Computed values

1. Hf3ZrN4 (Imm2): SevenNet-0 (machine-learned potential) K_0 266 GPa
2. Pt3TeSe5 (P31m), substitutional Ag impurity at the Pt site (AgPt), 1 in 9: r2SCAN meta-GGA (remark: doubtful: it includes the strain energy of another functional's geometry) ΔE_sub 1.49 eV